Simulation summary

r2SCAN+rVV10 gives a surface Si atom (bonded to 3 N, and to O of the adsorbate; 1.3 Å below the adsorbate-free surface's top heavy atom) beside adsorbed atomic O on β-Si3N4(10-10) with 4.5 NH2 and 4.5 NH per nm² (coverage 0.76 per nm²) (remark: at best metastable, as a reacted form is lower; a bond of the surface opens) a length of the shortest silicon–nitrogen bond of 1.71 Å, a longest Si–N bond length of 1.73 Å and a substrate–adsorbate bond distance d(Si–O) of 1.68 Å.